Formula	Space group	System	Method	Remark	Result
stannite-type copper zinc tin selenide	-	substitutional iridium impurity at the copper site, 1 in 8	PBEsol	doubtful: the moment doesn't fit the electron count, so bands are partly filled on this k-mesh	total spin moment m$_{s}$ of the cell 0.518 μB; largest on-site spin moment 0.190 μB
Ag2ZnSnS4	I-42m	Ru substituting for Ag, 1 in 10	DD-r2SCANH	-	total spin moment m$_{s}$ of the cell 3 μB; largest on-site spin moment 2.452 μB
gittinsite (CaZrSi$_{2}$O$_{7}$)	-	substitutional gallium impurity at the silicon site, 1 in 6	r2SCAN	-	total spin moment m$_{s}$ of the cell 1 μB; largest on-site spin moment 0.679 μB
periclase (magnesium monoxide)	-	substitutional niobium impurity at the magnesium site, 6.25% Nb	MGGAC	-	total spin moment m$_{s}$ of the cell 3.001 μB; largest on-site spin moment 2.128 μB
K$_{3}$CrO$_{8}$	I$\bar{4}$2m, No. 121	substitutional rubidium impurity at the potassium site (12-fold site), 1 in 6	v2-sregTM	-	total spin moment m$_{s}$ of the cell 1.985 μB; largest on-site spin moment 1.132 μB
thortveitite-type indium digermanate	C2/m, No. 12	substitutional cadmium impurity at the germanium site, 1 in 6	OFR2	-	total spin moment m$_{s}$ of the cell 2 μB; largest on-site spin moment 0.574 μB
CsCrSe$_{2}$	R$\bar{3}$m, No. 166	substitutional phosphorus impurity at the selenium site, 1 in 14	r2SCAN+rVV10	-	total spin moment m$_{s}$ of the cell 20 μB; largest on-site spin moment 3.154 μB
YCd2SbO6	R3	Mo substituting for Sb, 1 in 4	r2SCAN	-	total spin moment m$_{s}$ of the cell 0.972 μB; largest on-site spin moment 0.601 μB
zircon-type yttrium vanadate	-	substitutional rhenium impurity at the yttrium site, 1 in 8	r2SCAN	doubtful	total spin moment m$_{s}$ of the cell 2 μB; largest on-site spin moment 1.556 μB
TiNbMoCo	F$\bar{4}$3m, No. 216	substitutional copper impurity at the cobalt site, 1 in 8	PBEsol	doubtful	total spin moment m$_{s}$ of the cell 0.790 μB
stannite Cu2CdGeSe4	I-42m	Ru substituting for Cu, 10% Ru	r2SCAN	-	total spin moment m$_{s}$ of the cell 3 μB; largest on-site spin moment 1.939 μB
CaIn$_{2}$PbBr$_{6}$	R3, No. 146	neutral calcium-on-indium antisite defect (site 1 of 2), 30-atom cell	LDA	-	total spin moment m$_{s}$ of the cell 1 μB; largest on-site spin moment 0.437 μB
In$_{3}$Al$_{3}$N$_{4}$P$_{2}$	P1, No. 1	substitutional germanium impurity at the phosphorus site (next to 4 Al), 1 in 4	PBEsol	doubtful	total spin moment m$_{s}$ of the cell 0.190 μB; largest on-site spin moment 0.062 μB
weberite Na$_{2}$NiGaF$_{7}$	-	substitutional lead impurity at the sodium site (site 1 of 2), 1 in 8	r2SCAN+rVV10	not the ground state	total spin moment m$_{s}$ of the cell 7 μB; largest on-site spin moment 1.589 μB
orthorhombic magnesium germanium nitride	-	substitutional vanadium impurity at the magnesium site, 1 in 8	r2SCAN	-	total spin moment m$_{s}$ of the cell 3 μB; largest on-site spin moment 2.200 μB
FePt$_{3}$	P4/mmm, No. 123	substitutional cobalt impurity at the platinum site (site 2 of 2), 1 in 24	HSE06	doubtful	total spin moment m$_{s}$ of the cell 3.155 μB
Mg2C	Fm-3m	Rh substituting for Mg, 3.85% Rh	PBEsol	doubtful: the cell's symmetry or starting geometry may have kept it from a lower structure	total spin moment m$_{s}$ of the cell 2.916 μB; largest on-site spin moment 0.963 μB
In$_{7}$Te$_{10}$	R32, No. 155	substitutional iron impurity at the indium site (site 1 of 3), 1 in 14	HSE06	-	total spin moment m$_{s}$ of the cell 5 μB; largest on-site spin moment 3.684 μB
Na2MgAlF7	Imma	neutral Na vacancy (4-fold site), 44-atom cell	SOGGA11	-	total spin moment m$_{s}$ of the cell 1 μB; largest on-site spin moment 0.082 μB
discandium trisulfide	Fddd, No. 70	substitutional sodium impurity at the scandium site (site 1 of 2), 1 in 16	PBEsol	doubtful	total spin moment m$_{s}$ of the cell 0.358 μB; largest on-site spin moment 0.061 μB
MgMnCr4Se8	F-43m	neutral Mg interstitial, 28-atom cell	r2SCAN	-	total spin moment m$_{s}$ of the cell 36 μB; largest on-site spin moment 4.287 μB
Sn$_{6}$GeSi$_{5}$	P3m1, No. 156	neutral tin-site vacancy (site 4 of 6), 36-atom cell	LDA	doubtful	total spin moment m$_{s}$ of the cell 0.054 μB
ZB gallium monoarsenide	-	substitutional antimony impurity at the gallium site, 12.5% Sb	r2SCAN	doubtful	total spin moment m$_{s}$ of the cell 0.130 μB; largest on-site spin moment 0.022 μB
GaAl$_{6}$P$_{4}$As$_{3}$	R3m, No. 160	neutral hydrogen interstitial defect, 42-atom cell	r2SCAN+D4	doubtful	total spin moment m$_{s}$ of the cell 0.125 μB; largest on-site spin moment 0.012 μB